Calculated properties

Hf4CuZn (space group P4/mmm), Pt substituting for Cu, 1 in 4 | r2SCAN meta-GGA | unit-cell edge length a 3.188 angstrom | unit-cell parameter c 11.24 angstrom | average nearest-neighbor distance at the 12-coordinate dopant site 2.965 angstrom | relative change in volume per atom 0.500 %
In2AlP3 (space group No. 5), Pb substituting for In (Pb_{In}) (site 2 of 3), site fraction 1/16 | r2SCAN meta-GGA | unit-cell edge length a 5.766 angstrom | lattice parameter b 17.34 angstrom | unit-cell parameter c 5.784 angstrom | average nearest-neighbor distance at the 4-coordinate dopant site 2.682 angstrom | relative change in volume per atom 1.034 %
B2 IrAl (space group No. 221), Mo substituting for Ir (Mo_{Ir}), 12.5% Mo doping | r2SCAN meta-GGA | unit-cell edge length a 3.006 angstrom | average nearest-neighbor distance at the 8-coordinate dopant site 2.592 angstrom | relative change in volume per atom 1.311 %
Nb6Zn7 (space group No. 166), Ta substituting for Nb (Ta_{Nb}) (15-fold site), site fraction 1/24 | r2SCAN meta-GGA | unit-cell edge length a 5.047 angstrom | unit-cell parameter c 27.28 angstrom | average nearest-neighbor distance at the 15-coordinate dopant site 2.998 angstrom | relative change in volume per atom -0.065 %
Cd3Zn3S2Se4 (space group Pm), P substituting for S (next to 2 Cd and 2 Zn), 1 in 4 | r2SCAN meta-GGA | unit-cell edge length a 7.056 angstrom | lattice parameter b 4.088 angstrom | unit-cell parameter c 10.20 angstrom | average nearest-neighbor distance at the 4-coordinate dopant site 2.400 angstrom | relative change in volume per atom 0.037 %
1T-TiTe2 (space group P-3m1), Se substituting for Te, 1 in 18 | r2SCAN+D3(BJ) | unit-cell edge length a 3.764 angstrom | unit-cell parameter c 6.549 angstrom | average nearest-neighbor distance at the 3-coordinate dopant site 2.547 angstrom | relative change in volume per atom -0.798 %
Hf2NiAl3 (space group No. 166), Nb substituting for Hf (Nb_{Hf}), site fraction 1/8 | r2SCAN meta-GGA | unit-cell edge length a 5.195 angstrom | unit-cell parameter c 12.23 angstrom | average nearest-neighbor distance at the 16-coordinate dopant site 3.027 angstrom | relative change in volume per atom -0.953 %
In7PAs6 (space group P1), Si substituting for As (site 2 of 6), 1 in 12 | r2SCAN meta-GGA | unit-cell edge length a 4.262 angstrom | lattice parameter b 7.447 angstrom | unit-cell parameter c 12.97 angstrom | average nearest-neighbor distance at the 4-coordinate dopant site 2.580 angstrom | relative change in volume per atom -0.211 %
TiRu, (110)-oriented film, with a thickness of about 9 Å | DFT (PBEsol) | unit-cell edge length a 3.046 angstrom | lattice parameter b 4.308 angstrom | nearest-neighbor distance averaged over all atoms 2.573 angstrom | distance between the outermost atomic planes 6.449 angstrom
Ti5Ga2N3 (space group No. 166) | r2SCAN meta-GGA | unit-cell edge length a 2.995 angstrom | unit-cell parameter c 47.12 angstrom
ZrCo2Zn (space group No. 225) | r2SCAN meta-GGA | unit-cell edge length a 5.983 angstrom
KCuS (space group Pnma), Te substituting for S, 1 in 8 | HSE06 hybrid DFT | unit-cell edge length a 10.97 angstrom | lattice parameter b 5.414 angstrom | unit-cell parameter c 6.339 angstrom | average nearest-neighbor distance at the 2-coordinate dopant site 2.447 angstrom | relative change in volume per atom 3.525 %
NbAsO5 (space group P4/n), Zr substituting for Nb, 1 in 4 | r2SCAN meta-GGA | unit-cell edge length a 6.619 angstrom | unit-cell parameter c 4.106 angstrom | average nearest-neighbor distance at the 5-coordinate dopant site 2.057 angstrom | relative change in volume per atom 2.108 %
MnCoAlB2 (space group No. 38) | DFT (PBEsol) | unit-cell edge length a 2.765 angstrom | lattice parameter b 2.884 angstrom | unit-cell parameter c 11.13 angstrom | density 6.079 g cm⁻³ | nearest-neighbor distance averaged over all atoms 1.992 angstrom | shortest interatomic distance 1.748 angstrom
Sr3Ga2As4 (space group No. 15) | r2SCAN meta-GGA | unit-cell edge length a 13.55 angstrom | lattice parameter b 10.52 angstrom | unit-cell parameter c 6.832 angstrom
HfSn4S2Se8 (space group No. 156), Pb substituting for Sn (Pb_{Sn}) (site 2 of 4), site fraction 1/12 | r2SCAN+rVV10 | unit-cell edge length a 3.788 angstrom | unit-cell parameter c 30.81 angstrom | average nearest-neighbor distance at the 6-coordinate dopant site 2.782 angstrom | relative change in volume per atom 0.379 %